Simulation summary

* eta-Nb3Ni2Si: r2SCAN meta-GGA plasma frequency ωp 1.6 eV, RMS Fermi speed 0.14 ×10⁶ m/s, N_↑(EF) + N_↓(EF) 0.78 per eV per atom, λ 0.68, electron–phonon transport coupling constant λtr 0.68, energy below which phonons contribute 50% of the transport coupling constant λtr 16 meV
* Nb3Si2 (space group P4/mbm): r2SCAN meta-GGA percent a-axis strain at 1% volumetric strain 0.30, axial strain εc (%) at a volume strain of 1% 0.41
* BIN2Sr2 (space group P21/m, no. 11): r2SCAN meta-GGA RMS atomic displacement (N, a axis, 298 K) 0.120 Å, rms displacement of N along the b axis at 298 K 0.117 Å, square root of the c-axis mean-square displacement (MSD) of N at 298 K 0.123 Å, RMS atomic displacement (I, a axis, 298 K) 0.127 Å, rms displacement of I along the b axis at 298 K 0.132 Å, square root of the c-axis mean-square displacement (MSD) of I at 298 K 0.144 Å
* AlCr2 (space group I4/mmm, no. 139): r2SCAN meta-GGA (remark: without LO-TO splitting) highest optical phonon frequency at Γ 325 cm⁻¹